MgMoN2 (P63/mmc), +1% biaxial strain in the (0001) plane
functional: HSE06@PBE
computed minimum vertical band gap: 2.256 eV